Tl2Ge2S5 (C2/c)
functional: r2SCAN meta-GGA
formation energy: -0.49 eV per atom

TiRhInO5 (P-1)
functional: r2SCAN meta-GGA
formation energy: -2.05 eV per atom

IrP2O5 (C2/m)
functional: r2SCAN+rVV10
formation energy: -1.74 eV per atom

Fe3VO6 (Ibca)
functional: r2SCAN+U
formation energy: -1.88 eV per atom